- amorphous 1:2:1 indium-gallium-zinc oxide, O atom (bonded to 2 Ga and 1 Zn at 1.80 to 1.94 Å), quenched, defect-free, sample ID 5: HSE06 on r2SCAN geometries (remark: such values missed their lab check; a learned potential made the glass) quadrupole coupling C_Q of ¹⁷O 5.12 MHz
- the aqueous cleavage of the Ta-O bond of TaO(OH)2-OTaO(OH)2 (a cluster model of Ta2O5) by HF2⁻, no further explicit waters, etchant at 1 mol/L, a path on which the metal first binds the new group: ωB97M-V/C-PCM//B3LYP-D4 (remark: this method missed its lab check; includes the metal's uptake of water; the metal may hold too few waters; with so few waters the separated reactants lie too high, so the etchant seems too reactive; forms with a further bridge, which can be much lower, were left out) Gibbs energy of the reactant complex relative to the separated reactants (25 °C) -2.2 kJ/mol, Gibbs energy of the first transition state relative to the separated reactants (Ta-F forms and H transfer, 25 °C) 0.9 kJ/mol, Gibbs energy of the first intermediate relative to the separated reactants (with the bond whole and a new group other than water on the metal, 25 °C) -64.2 kJ/mol, Gibbs energy of the second intermediate relative to the separated reactants (with the bond whole and a new group other than water on the metal, 25 °C) -138.1 kJ/mol, Gibbs energy of the product complex relative to the separated reactants (25 °C) -73.2 kJ/mol
- wurtzite aluminium nitride, Ru at an interstitial site, q = +2, defect density 1×10²⁰ cm⁻³, without phonon-carrier scattering, orientational average: PBEsol (partly with r2SCAN force constants) + T-matrix and Boltzmann transport (remark: the same calculation in r2SCAN missed its lab check on dopants that give free carriers; the defect's scattering is probably a little low) lattice thermal conductivity at 300 K (with only the defect's force-constant change, as if it had no mass) 170 W/(m K)
- gas-phase ion-pair formation e⁻ + LaCl3(PMe3) → LaCl3⁻ + PMe3⁺ + e⁻: B2GP-PLYP-D3(BJ)//ωB97X-D3(BJ) (remark: not checked against measurements) thermochemical threshold energy at 0 K 7.65 eV